When Mg3La3Pt2Ag (space group #189) is calculated with PBEsol, the atomic volume is 23.4 Å^3/atom.
When Co6Al2BC (space group R-3m) is calculated with PBEsol, the heat of formation is -0.31 eV per atom.
We ran HSE12s on EuNi4Sb2 (space group #140) and found that its calculated bandgap is 0.00 eV.
When CdHfO3 (space group #148) (on the lattice of CaHfO3) is calculated with LDA (remark: doubtful), the harmonic average of the effective mass of holes over crystal directions is 1.240 m_e.